Q: What does r2SCAN give for W₂Mn₃Co in R-3m?
A: The interband ε2 (3 eV) is 25 and the interband ε2 (5 eV) is 13.

Q: What does r2SCAN give for LaSc₂Ir₂ in I4/mmm?
A: The interband ε2 (3 eV) is 16 and the interband ε2 (5 eV) is 9.3.